Computed values

rhombohedral Ge2MnTe4 [R-3m] by r2SCAN+rVV10 -> magnetic moment 0.50 μB per atom
tetragonal WRhPd6 [P4/mmm] by DFT (r2SCAN) -> Θ_D (elastic) 358.0 K
PtCo2PdNi4 [Pmmm], +0.5% uniaxial strain along [100] by DFT (PBEsol) -> unit-cell edge length a 3.605 Å, cell parameter along the b axis 3.600 Å, unit-cell parameter c 7.168 Å, ρ 11.68 g/cc, mean nearest-neighbor separation 2.539 Å, shortest Ni–X distance (X in the first shell) 2.538 Å
Hg3ZrSe2Br6 [P21/c] by DFT (LDA) (remark: doubtful: it includes the strain energy of another functional's geometry) -> ΔH_f -1.05 eV atom⁻¹
Ca2LaAg2Ga7 [R-3m], on the lattice of Ca2LaAg2Al7 by DFT (r2SCAN) -> mean nearest-neighbor separation 2.852 Å, d_avg (Ga site to first-shell neighbours) 2.799 Å
triclinic C7H5Br2NO2 [P-1], uniaxial [001] strain of -1% by optB88-vdW (remark: doubtful) -> CBM effective mass 6.15 m_e
tetragonal BaMn2Sn2 [I4/mmm] by hybrid DFT (HSE06) -> volume 27.4 Å3/atom
rhombohedral V3PO7 [R3m], 120° spin configuration by DFT (PBEsol) -> magnetic moment 0.00 μB per atom
rhombohedral Pd3TeSe5 [R3] by SevenNet-0 (machine-learned potential) -> ΔH_f -0.30 eV atom⁻¹
trigonal InB5P3Sb3 [P3m1] by DFT (PBEsol) -> average DOS within approximately ±0.4 eV of the Fermi level 0.157 states/eV per atom
triclinic C2H18CdN2O12S2 [P-1], at 1 GPa by r2SCAN+rVV10+SOC -> CBM effective mass 0.82 m_e
triclinic C8H7BrO2 [P-1] by DFT (LDA) (remark: doubtful: it includes the strain energy of another functional's geometry) -> ΔH_f -0.31 eV atom⁻¹